Q: What does HSE06 give for BaRh2F12 (P-1)?
A: The calculated bandgap energy is 2.02 eV.